DFT results

rev-vdW-DF2//r²SCAN+rVV10 predicts that H₂ on the fully Si–H terminated Si(110) surface (coverage 0.80 per nm², intact) (remark: not checked against measurements) has a binding energy to the surface (negative if bound) of -0.04 eV.
rev-vdW-DF2 gives CH3CH(CH3)NCH2 adsorbed on Al-terminated NiAl(100) (remark: this method missed its lab check) a ΔE_ads (negative for stable adsorption) of -2.76 eV and a ΔEf (vs. CH₄(g), NH₃(g), H₂(g)) of 1.42 eV.
RPA@PBEsol//r²SCAN+rVV10 gives Mo(CO)₆/aminated m-HfO₂(001) (3.8 μ-NH₂ and 3.8 μ-OH per nm²) (coverage 0.95 per nm², intact) (remark: not checked against measurements; the surface is metastable, as it has a lower form) a binding energy to the surface (negative if bound) of -0.49 eV.
RPBE//rev-vdW-DF2 gives SiH3N(CH3)2 adsorbed on Co/Si-terminated CoSi(100) precovered with 3.2 Me-amd per nm² (1.56 nm² cell, Me-amd: N,N'-dimethylacetamidinate) (remark: the same calculation in rev-vdW-DF2 missed its lab check on clean surfaces; it may split as it lands; the layer has a lower arrangement that the search missed) a ΔE_ads (negative for stable adsorption) of 1.29 eV.
rev-vdW-DF2//r²SCAN+rVV10 gives Sn(NMe2)4 adsorbed on fluorinated rutile SnO2(110), with 4.7 terminal F and 4.7 bridging F per nm² (coverage 0.78 per nm², intact) (remark: not checked against measurements; its spin isn't that in which it was relaxed; the gap nearly closes, so it's sensitive to the cell and method; depends on the slab's thickness; at best metastable, as a reacted form is lower in r2SCAN+rVV10) a binding energy to the surface (negative if bound) of -2.10 eV.
rev-vdW-DF2 predicts that RuCp2 on bare Ru(101̄0) (coverage 1.09 per nm², intact) (remark: the same calculation in r2SCAN+rVV10 missed its lab check; at best metastable, as a reacted form is lower in r2SCAN+rVV10) has a binding energy to the surface (negative if bound) of -1.31 eV.
vdW-DF2 gives N₂O on the bare copper (100) surface (coverage 0.99 per nm², intact) (remark: the same calculation in r2SCAN+rVV10 missed its lab check; at best metastable, as a reacted form is lower in r2SCAN+rVV10) a binding energy to the surface (negative if bound) of 0.01 eV.
ωB97M-V//r²SCAN+rVV10 predicts that CH₄ on an isolated monolayer of MoSe₂ (coverage 0.66 per nm², intact) (remark: not checked against measurements) has a binding energy to the surface (negative if bound) of -0.14 eV.
RPBE//rev-vdW-DF2 predicts that Si₃H₈ adsorbed on the Si-terminated TaSi₂(101̄2) surface pre-covered by 7.9 Br nm⁻² (1.53 nm² cell) (remark: the same calculation in rev-vdW-DF2 missed its lab check on clean surfaces; the surface itself rearranges; an adsorbed state may be short-lived; it may split as it lands; the layer has a lower arrangement that the search missed; may include a further rebuilding of the surface) has a ΔE_ads (negative for stable adsorption) of 0.24 eV.
ωB97M-V//r²SCAN+rVV10 predicts that Cl2 adsorbed on Ge(100)-(2×1), with one OH and one H on each dimer, and every OH on the same side of the row (coverage 0.78 per nm², intact) (remark: not checked against measurements; at best metastable, as a reacted form is lower in r2SCAN+rVV10) has a binding energy to the surface (negative if bound) of -0.29 eV.
optB88-vdW//rev-vdW-DF2 gives CH₃ adsorbed on the Si-terminated CoSi₂(111) surface pre-covered by 9.9 Cl nm⁻² (1.12 nm² cell) (remark: the same calculation in rev-vdW-DF2 missed its lab check on clean surfaces; the surface itself rearranges; the layer rearranges into a higher form than its reference, and a lower one may exist; an adsorbed state may be short-lived; the layer has a lower arrangement that the search missed; may include a further rebuilding of the surface) a ΔE_ads (negative for stable adsorption) of -1.62 eV and a weakening of adsorption relative to the clean surface (positive if weaker) of 0.70 eV.
RPBE//rev-vdW-DF2 predicts that IrF₆(ads) on Ir(100) (remark: the same calculation in rev-vdW-DF2 missed its lab check) has a ΔE_ads (negative for stable adsorption) of -1.04 eV and an energy of formation from Ir(s), HF(g) and H₂(g) of 4.92 eV.